First-principles data

compound; system; method; remark; initial-state O 1s core-level binding energy shift relative to the O average in the defect-free film [eV]; ΔE_B(O 1s, initial state) with respect to the same site in the defect-free cell [eV]
amorphous multicomponent oxide with In, Ga and Zn cations in a mole ratio of 1:3:6; "O atom (bonded to 2 Ga and 2 Zn; 2.66 Å from the defect) at an O vacancy holding one H (charge -1; as H on metal; the missing O was bonded to 1 In, 1 Ga and 2 Zn; nearest metals Ga at 1.9 Å, Zn at 2.0 Å, Zn at 2.3 Å, In at 2.9 Å and Zn at 3.5 Å)"; r2SCAN meta-GGA; "not checked against measurements; a learned potential made the glass; it may ionize in a larger cell; metals trap two of the electrons, and in HSE06 such forms are almost never as stable as charge +1; without the cell's charged background, about 0.2 eV higher per unit of positive charge; with the core hole its sign may differ"; 0.68; 0.15
a-InGaO (In:Ga = 1:5); "O atom (bonded to 3 Ga; 2.67 Å from the defect) at an O vacancy holding one H (charge -1; as H on metal; the missing O was bonded to 3 Ga; nearest metals Ga at 2.1 Å, Ga at 2.2 Å, Ga at 2.3 Å, Ga at 3.1 Å and Ga at 3.7 Å)"; r2SCAN meta-GGA; "not checked against measurements; a learned potential made the glass; metals trap two of the electrons, and in HSE06 such forms are almost never as stable as charge +1; includes a lasting rearrangement of the glass; without the cell's charged background, about 0.2 eV higher per unit of positive charge; with the core hole its sign may differ"; 0.10; 0.04